First-principles data

We ran MS2 on Sc3FeN [Pm-3m] and found that its magnetic moment is 0.16 Bohr magnetons per atom.
We ran DFT-PBEsol on TaNi [Pm-3m, no. 221] (with the lattice vectors of TaCu) and found that its magnetic moment is 0.00 Bohr magnetons per atom.
When wolframite-type MnMoO4 [P2/c] (-2.25% biaxial strain in the (001) plane, other dimensions held) is calculated with DFT-r2SCAN, the magnetic moment is 0.83 Bohr magnetons per atom.
When Cr3Al4 [I4/mmm, no. 139] (under biaxial strain of -2.4% in the (001) plane) is calculated with DFT (LDA), the magnetic moment is 0.25 Bohr magnetons per atom.